Calculated properties

Compound	Case	Theory	Remark	C 1s XPS chemical shift vs. C bonded to 3 H and one Si in gas-phase BDMADMS [eV]
(101)-oriented α-cristobalite SiO2 with a single-silanol surface concentration of 4.9 × 10¹⁴ cm⁻²	C atom (in C2H6Si; bonded to 3 H and Si; one of 2 alike) of the adsorbed product of the step O-SiMe2(NMe2)* + H → O-SiMe2* + HNMe2 (earlier: SiMe2(NMe2)2 binds at O-H and loses NMe2 as HNMe2), surface coverage 0.61 nm⁻²	PBEsol ΔSCF on r2SCAN+rVV10 geometries	not checked against measurements; the product may have lower forms	0.42